Computed values

amorphous Ga-Zn oxide (Ga:Zn = 1:1), O atom (bonded to 2 Ga; 2.80 Å from the defect) at an O vacancy holding one H (charge -1; as H on metal; the missing O was bonded to 1 Ga and 3 Zn; nearest metals Ga at 1.5 Å, Zn at 1.7 Å, Zn at 1.8 Å, Zn at 2.0 Å and Ga at 3.3 Å)
functional: HSE06 on r²SCAN geometries
remark: such values missed their lab check; a learned potential made the glass; metals trap two of the electrons, and in HSE06 such forms are almost never as stable as charge +1; the sign means little, as η is near 1
oxygen-17 quadrupolar coupling C_Q: 4.39 MHz

monoclinic ZrO2 (P21/c), Rh on Zr's site, net spin 0 μB at charge -1 and 1 μB at charge -2
functional: HISS
remark: one charge is never the lowest (negative U); such values missed their lab check
Franck–Condon relaxation energy in charge state -1 after a vertical transition from charge state -2: 1.50 eV
S (q = -1, from the q = -2 geometry): 29
energy of the effective phonon mode at charge -1, 1D configuration coordinate for the -1/-2 transition: 47 meV
Franck–Condon relaxation energy in charge state -2 after a vertical transition from charge state -1: 1.40 eV
S (q = -2, from the q = -1 geometry): 31
energy of the effective phonon mode at charge -2, 1D configuration coordinate for the -1/-2 transition: 40 meV

amorphous InGaZnO4 with a low mass density of 5.24 g cm⁻³, In atom (bonded to 6 O; 3.40 Å from the defect) at an O vacancy holding two H (charge 0; as two H on metals; the missing O was bonded to 1 In, 1 Ga and 1 Zn; nearest metals Ga at 1.7 Å, Zn at 1.8 Å, In at 2.7 Å, Zn at 2.8 Å and In at 3.5 Å)
functional: LAK on r²SCAN geometries
remark: such values missed their lab check, which had only other elements; a learned potential made the glass
¹¹⁵In NMR quadrupolar coupling parameter C_Q: 198 MHz

amorphous SiO2 with 4.1 OH/nm², trimethylaluminium adsorbed on a full inhibitor layer of acetic acid (bound by AcOH + OH* → C2H3O2* + H2O; 3.4 per nm²), 1.45 nm² supercell
functional: r²SCAN+rVV10
remark: one patch of a glass that a learned potential made; the slab has a lower form
shortest Al–O distance between the molecule and an inhibitor (Al in the molecule, O in the inhibitor): 1.94 Å
z-position of the precursor Al relative to the top heavy atom of the undisturbed layer: 0.4 Å
net Bader charge on the adsorbed molecule: 0.02 e

amorphous-phase Si2N2O, reaction Si-O + HBr → Si-Br + H-O of one molecule with one Si-O bond, at one 1.63 Å bond selected for low transition-state and product energies, attacked Si coordinated by 3 O and 1 N, leaving O by 2 Si, Si–O–Si angle 120°
functional: rev-vdW-DF2 on r²SCAN+rVV10 geometries
remark: the same calculation in r2SCAN+rVV10 missed its lab check on reaction energies; a learned potential made the glass; the attacked bond doesn't fully break
E(product) − E(empty glass) − E(free molecule): -0.09 eV

Sn_2/W2N(001), tetragonal β-Mo2N prototype, unterminated, minimum-energy configuration found, non-reacted with the surface
functional: RPBE
remark: the same calculation in r2SCAN+rVV10 missed its lab check; the surface is metastable, as it has a lower form
binding energy per atom relative to isolated adatoms (positive = bound): -0.45 eV
detachment energy of one atom to an isolated adatom: -0.90 eV
per-atom atomization energy of the supported cluster, to free atoms and the bare surface: 3.47 eV

m-HfO2, Si_Hf–O_i center, charge -2, at a 3-fold site of O, C1 symmetry, local vibrational mode: the 3rd highest of 3
functional: r2SCAN meta-GGA
remark: may lie within the host's longitudinal optical band
normalized kinetic energy distribution (KED) weight in the mode for a neighboring O atom 1.67 Å away from the defect's Si: 0.29
normalized kinetic energy distribution (KED) weight in the mode for a neighboring O atom 1.65 Å away from the defect's Si: 0.25
proportion of the vibrational mode's kinetic energy localised on the silicon of the defect: 0.23
normalized kinetic energy distribution (KED) weight in the mode for a neighboring O atom 1.64 Å away from the defect's Si: 0.06
fraction of the mode's kinetic energy on one O atom 2.42 Å from the defect O atom: 0.03

transfer of CO from adsorbed Ru(CO) to the Ru(0001) surface, leaving a Ru adatom
functional: r²SCAN+rVV10//rev-vdW-DF2
remark: this method puts whole depositions too far uphill
energy of reaction with all species adsorbed separately: -0.21 eV

oxygen vacancy near the Si4O5N2/Si(001) interface, at a depth of 4.3 Å in amorphous Si4O5N2 from interface 1, 2-fold coordinated by Si
functional: HSE06 hybrid DFT
remark: one site in one model; one charge is only metastable; this method missed its lab check
Fermi energy relative to the Si VBM at which charge states +2 and +1 are equally stable: -0.11 eV
(+2/+1) charge transition level below the CBM of Si: 1.24 eV
thermodynamic transition level ε(+2/+1) relative to the valence band maximum of amorphous Si4O5N2: 2.25 eV
separation between the amorphous Si4O5N2 conduction-band edge and the +2/+1 trap level, EC − Et: 3.75 eV
Fermi energy relative to the Si VBM at which charge states +2 and 0 are equally stable: -1.16 eV
(+2/0) charge transition level below the CBM of Si: 2.29 eV

pristine copper (111) substrate, O atom (bonded to C and Hf; one of 2 alike) of intact adsorbed Hf(OMe)4, coverage = 1.14/nm2
functional: r²SCAN ΔSCF on r²SCAN+rVV10 geometries
remark: its lab check passed, but had no case like this; the hole is probably overscreened in this small cell; a charge-transfer final state, so the main line may lie higher
Fermi-referenced O 1s XPS binding energy calibrated to a single measured peak: 531.25 eV

HfO2:Ba (3.12 cat%) in the monoclinic P21/c phase with compensating V_O on 1.56% of sites, coherent with the (001) plane of the polar phase at +2% biaxial strain, in its own most stable orientation, one SQS supercell (Hf31BaO63)
functional: DFT (PBEsol)
remark: not checked against measurements
εr^S (static, mean): 18.5
strain-clamped static permittivity along the film normal, with both the long axis and the twofold axis in the plane of the film: 20.8
average high-frequency dielectric constant ε∞: 4.92
lowest principal static dielectric constant at constant strain: 15.7
intermediate principal static dielectric constant at constant strain: 18.9
highest principal component of the static clamped-strain permittivity: 20.8

gas-phase reaction CH3C(O)OH + SiCl(OSiH3)3 → HCl + Si(OSiH3)3(OC(O)(CH3)), second reactant: a molecular model of a chloride; surface modeled: silica
functional: ωB97M-V//ωB97X-D3(BJ)
remark: not checked against measurements
activation enthalpy at 298 K relative to the separated reactants on the singlet surface: 60.5 kJ/mol

Au (Fm-3m, cubic), unsupported nanowire of diameter 1.32 nm with its axis along [100], made, 32 atoms in one repeat length
functional: RPBE on rescaled r²SCAN geometries
remark: this method missed its lab check on elements' work functions
electron work function: 4.84 eV

gaseous FSO3H, name: fluorosulfonic acid
functional: binary-encounter-Bethe (BEB) theory on Hartree-Fock orbitals with an ωB97M-V threshold
remark: not checked against measurements
Maxwellian-averaged ionization rate coefficient at an electron temperature of 2 eV: 2.1e-17 m³/s
Maxwellian-averaged ionization rate coefficient at an electron temperature of 3 eV: 3.1e-16 m³/s
Maxwellian-averaged ionization rate coefficient at an electron temperature of 5 eV: 3.5e-15 m³/s
Maxwellian-averaged ionization rate coefficient at an electron temperature of 10 eV: 2.8e-14 m³/s

m-HfO2(010) between two W(110) contacts (5.6 extra O/nm²), O atom (bonded to 2 Hf at 2.02 to 2.05 Å and 1 W at 2.05 Å; 1.9 Å into the monoclinic HfO2(010) from the electrode's outer plane) in a stack
functional: PBEsol ΔSCF on r²SCAN geometries
remark: atoms' shifts narrowly missed their lab check; one small model of the interface; the shift's zero is unsure by a few tenths of an eV
O 1s CLS vs. mean BE in m-HfO2(010) at 3–5.5 Å from the metal: -0.17 eV
O 1s ΔBE (initial-state part, ref. mean BE in m-HfO2(010) at 3–5.5 Å from the metal): 0.30 eV
final-state (screening) contribution to the O 1s binding energy shift with respect to the average in monoclinic HfO2(010) at 3–5.5 Å from the metal: -0.47 eV

pristine TiN(100), reaction Hthd → thd* + H* (by O-H scission, with the H going to the surface's N; Hthd = 2,2,6,6-tetramethyl-3,5-heptanedione (enol)), 1.78 nm² supercell
functional: r²SCAN+rVV10
remark: a structure isn't fully relaxed
Bader partial charge on the reacting Ti atom in the transition-state structure: 1.95 e
Bader partial charge on the reacting N atom in the transition-state structure: -1.78 e
Bader partial charge on the reacting H atom in the transition-state structure: 0.58 e